LaPdIn4 (space group Cmcm) was studied in r2SCAN meta-GGA, where its EFG V_zz (La) equals 7.14 ×10²¹ V/m², its EFG asymmetry parameter η at the La site equals 0.12, its abs(C_Q) for La equals 35.6 MHz, its highest NQR transition frequency for La equals 7.61 MHz, its EFG V_zz (Pd) equals 1.52 ×10²¹ V/m² and its EFG asymmetry parameter η at the Pd site equals 0.56. Within r2SCAN meta-GGA, Mg14NiSn (space group Amm2) is found to have an EFG V_zz (Ni) of -0.86 ×10²¹ V/m², an EFG asymmetry parameter η at the Ni site of 0.71, an abs(C_Q) for Ni of 3.39 MHz, a highest NQR transition frequency for Ni of 1.83 MHz, an EFG V_zz (Sn) of 5.94 ×10²¹ V/m² and an EFG asymmetry parameter η at the Sn site of 0.22. Within r2SCAN meta-GGA, Ni5Ga2Al (space group Cmmm) is found to have an EFG V_zz (Ga) of 0.93 ×10²¹ V/m², an EFG asymmetry parameter η at the Ga site of 0.97, an abs(C_Q) for Ga of 3.86 MHz, a highest NQR transition frequency for Ga of 2.21 MHz, an EFG V_zz (Al) of 2.05 ×10²¹ V/m² and an EFG asymmetry parameter η at the Al site of 0.54. Cu2Br13 (space group P-1) was studied in r2SCAN+rVV10, where its EFG V_zz (Cu) equals -5.76 ×10²¹ V/m², its EFG asymmetry parameter η at the Cu site equals 0.04, its abs(C_Q) for Cu equals 30.6 MHz and its highest NQR transition frequency for Cu equals 15.3 MHz. Within r2SCAN+rVV10, C12H28N2O4Pd (space group P-1) is found to have an EFG V_zz (N) of -4.39 ×10²¹ V/m², an EFG asymmetry parameter η at the N site of 0.64, an abs(C_Q) for N of 2.17 MHz and a highest NQR transition frequency for N of 1.98 MHz. C10H11ClN2OS (space group P-1) was studied in r2SCAN+rVV10, where its EFG V_zz (O) equals -15.3 ×10²¹ V/m², its EFG asymmetry parameter η at the O site equals 0.12, its abs(C_Q) for O equals 9.45 MHz, its highest NQR transition frequency for O equals 2.83 MHz, its EFG V_zz (S) equals 20.5 ×10²¹ V/m² and its EFG asymmetry parameter η at the S site equals 0.77. Within r2SCAN meta-GGA, Mg2IrCu (space group P4/mmm) is found to have an EFG V_zz (Mg) of 0.43 ×10²¹ V/m², an EFG asymmetry parameter η at the Mg site of 0.00, an abs(C_Q) for Mg of 2.05 MHz, a highest NQR transition frequency for Mg of 0.616 MHz, an EFG V_zz (Cu) of -3.30 ×10²¹ V/m² and an EFG asymmetry parameter η at the Cu site of 0.00. Sc4InC2As (space group P-6m2) was studied in r2SCAN meta-GGA, where its EFG V_zz (As) equals -21.2 ×10²¹ V/m², its EFG asymmetry parameter η at the As site equals 0.00, its abs(C_Q) for As equals 159 MHz and its highest NQR transition frequency for As equals 79.6 MHz. Rb2NaVF6 (space group R-3m) was studied in r2SCAN+U, where its EFG V_zz (F) equals 5.76 ×10²¹ V/m² and its EFG asymmetry parameter η at the F site equals 0.35. Within r2SCAN meta-GGA, Zr3GaN (space group Cmcm) is found to have an EFG V_zz (Ga) of 7.40 ×10²¹ V/m², an EFG asymmetry parameter η at the Ga site of 0.59, an abs(C_Q) for Ga of 30.6 MHz, a highest NQR transition frequency for Ga of 16.2 MHz, an EFG V_zz (N) of 0.50 ×10²¹ V/m² and an EFG asymmetry parameter η at the N site of 0.76. Within r2SCAN meta-GGA, AuRhSe4 (space group P2/m) is found to have an EFG V_zz (Rh) of 2.84 ×10²¹ V/m² and an EFG asymmetry parameter η at the Rh site of 0.29. Within r2SCAN+rVV10, BaAsF (space group C2/m) is found to have an EFG V_zz (Ba) of -4.71 ×10²¹ V/m², an EFG asymmetry parameter η at the Ba site of 0.16, an abs(C_Q) for Ba of 26.9 MHz, a highest NQR transition frequency for Ba of 13.5 MHz, an EFG V_zz (As) of -26.1 ×10²¹ V/m² and an EFG asymmetry parameter η at the As site of 0.18. Within r2SCAN meta-GGA, MgAgGa (space group Pmma) is found to have an EFG V_zz (Mg) of 0.33 ×10²¹ V/m², an EFG asymmetry parameter η at the Mg site of 0.99, an abs(C_Q) for Mg of 1.59 MHz, a highest NQR transition frequency for Mg of 0.422 MHz, an EFG V_zz (Ag) of 5.58 ×10²¹ V/m² and an EFG asymmetry parameter η at the Ag site of 0.14. C14H21NO (space group P2_1) was studied in r2SCAN+rVV10, where its EFG V_zz (O) equals -17.2 ×10²¹ V/m², its EFG asymmetry parameter η at the O site equals 0.22, its abs(C_Q) for O equals 10.7 MHz, its highest NQR transition frequency for O equals 3.17 MHz, its EFG V_zz (N) equals -11.3 ×10²¹ V/m² and its EFG asymmetry parameter η at the N site equals 0.01. Within r2SCAN meta-GGA, Ti3Rh2Pd3 (space group P-62m) is found to have an EFG V_zz (Pd) of -3.83 ×10²¹ V/m², an EFG asymmetry parameter η at the Pd site of 0.08, an abs(C_Q) for Pd of 61.1 MHz and a highest NQR transition frequency for Pd of 18.3 MHz. Within r2SCAN meta-GGA, Ag3Mn3TiS8 (space group R-3m) is found to have an EFG V_zz (Ag) of -2.72 ×10²¹ V/m², an EFG asymmetry parameter η at the Ag site of 0.25, an EFG V_zz (Mn) of -0.65 ×10²¹ V/m², an EFG asymmetry parameter η at the Mn site of 0.32, an abs(C_Q) for Mn of 5.16 MHz and a highest NQR transition frequency for Mn of 1.52 MHz. TbBiBr6 (space group C2) was studied in r2SCAN+rVV10, where its EFG V_zz (Bi) equals -0.24 ×10²¹ V/m², its EFG asymmetry parameter η at the Bi site equals 0.60, its abs(C_Q) for Bi equals 2.48 MHz and its highest NQR transition frequency for Bi equals 0.401 MHz. Within r2SCAN+rVV10, ordered PbI1.75Br0.25 (space group P3m1) is found to have an EFG V_zz (Br) of -4.52 ×10²¹ V/m², an EFG asymmetry parameter η at the Br site of 0.00, an abs(C_Q) for Br of 33.7 MHz and a highest NQR transition frequency for Br of 16.9 MHz. YTe2S (space group Cmcm) was studied in r2SCAN+rVV10, where its EFG V_zz (Y) equals -5.59 ×10²¹ V/m², its EFG asymmetry parameter η at the Y site equals 0.00, its EFG V_zz (S) equals -4.59 ×10²¹ V/m², its EFG asymmetry parameter η at the S site equals 0.16, its abs(C_Q) for S equals 7.70 MHz and its highest NQR transition frequency for S equals 3.87 MHz. Within r2SCAN meta-GGA, Sr2GdRuO6 (space group I4/m) is found to have an EFG V_zz (Sr) of -7.19 ×10²¹ V/m², an EFG asymmetry parameter η at the Sr site of 0.00, an abs(C_Q) for Sr of 53.1 MHz, a highest NQR transition frequency for Sr of 8.84 MHz, an EFG V_zz (Gd) of -0.42 ×10²¹ V/m² and an EFG asymmetry parameter η at the Gd site of 0.00. Within r2SCAN+rVV10, C14H12N2O6 (space group P2_1/c) is found to have an EFG V_zz (N) of -2.40 ×10²¹ V/m², an EFG asymmetry parameter η at the N site of 0.24, an abs(C_Q) for N of 1.19 MHz and a highest NQR transition frequency for N of 0.962 MHz. Ni2AuGa2 (space group P4/mbm) was studied in r2SCAN meta-GGA, where its EFG V_zz (Ni) equals -0.67 ×10²¹ V/m², its EFG asymmetry parameter η at the Ni site equals 0.82, its abs(C_Q) for Ni equals 2.63 MHz, its highest NQR transition frequency for Ni equals 1.46 MHz, its EFG V_zz (Ga) equals -7.02 ×10²¹ V/m² and its EFG asymmetry parameter η at the Ga site equals 0.91. Within r2SCAN meta-GGA, Ca6Zn16N (space group Im-3m) is found to have an EFG V_zz (Ca) of -3.90 ×10²¹ V/m², an EFG asymmetry parameter η at the Ca site of 0.00, an abs(C_Q) for Ca of 3.85 MHz, a highest NQR transition frequency for Ca of 0.824 MHz and an EFG V_zz (N) of 0.00 ×10²¹ V/m². Within r2SCAN+rVV10, Ca2NiIr (space group R3m) is found to have an EFG V_zz (Ni) of -4.76 ×10²¹ V/m², an EFG asymmetry parameter η at the Ni site of 0.00, an abs(C_Q) for Ni of 18.6 MHz and a highest NQR transition frequency for Ni of 9.31 MHz. Zr2TiNi2Pd2As4 (space group Pm) was studied in r2SCAN meta-GGA, where its EFG V_zz (Ti) equals -1.53 ×10²¹ V/m², its EFG asymmetry parameter η at the Ti site equals 0.64, its abs(C_Q) for Ti equals 9.15 MHz and its highest NQR transition frequency for Ti equals 1.88 MHz. Within r2SCAN+rVV10, Sc(NO3)3 (space group P2_1/c) is found to have an EFG V_zz (Sc) of -2.44 ×10²¹ V/m², an EFG asymmetry parameter η at the Sc site of 0.93, an abs(C_Q) for Sc of 13.0 MHz and a highest NQR transition frequency for Sc of 2.52 MHz. Within r2SCAN meta-GGA, ZrNb2P (space group Cmcm) is found to have an EFG V_zz (Zr) of -4.15 ×10²¹ V/m², an EFG asymmetry parameter η at the Zr site of 0.91, an abs(C_Q) for Zr of 17.7 MHz, a highest NQR transition frequency for Zr of 4.75 MHz, an EFG V_zz (Nb) of 4.30 ×10²¹ V/m² and an EFG asymmetry parameter η at the Nb site of 0.94. Within r2SCAN+rVV10, Cs2Li2PaS4 (space group C2/m) is found to have an EFG V_zz (Cs) of -7.60 ×10²¹ V/m², an EFG asymmetry parameter η at the Cs site of 0.03, an abs(C_Q) for Cs of 0.631 MHz, a highest NQR transition frequency for Cs of 0.135 MHz, an EFG V_zz (Li) of 0.059 ×10²¹ V/m² and an EFG asymmetry parameter η at the Li site of 1. Within r2SCAN+rVV10, C9H17B9FeO2 (space group P-1) is found to have an EFG V_zz (Fe) of 9.59 ×10²¹ V/m² and an EFG asymmetry parameter η at the Fe site of 0.34. CuAu-ordered GaAlAs2 (space group P-4m2) was studied in r2SCAN meta-GGA, where its EFG V_zz (Ga) equals -0.055 ×10²¹ V/m², its EFG asymmetry parameter η at the Ga site equals 0.00, its abs(C_Q) for Ga equals 0.226 MHz, its highest NQR transition frequency for Ga equals 0.113 MHz, its EFG V_zz (Al) equals 0.038 ×10²¹ V/m² and its EFG asymmetry parameter η at the Al site equals 0.00. PbYF7 (space group P2_1) was studied in r2SCAN meta-GGA, where its EFG V_zz (Pb) equals -5.36 ×10²¹ V/m², its EFG asymmetry parameter η at the Pb site equals 0.69, its EFG V_zz (Y) equals 4.84 ×10²¹ V/m² and its EFG asymmetry parameter η at the Y site equals 0.30. Within r2SCAN+rVV10, CH4FMgNa3O7P2 (space group P2_1/m) is found to have an EFG V_zz (F) of 2.88 ×10²¹ V/m² and an EFG asymmetry parameter η at the F site of 0.68.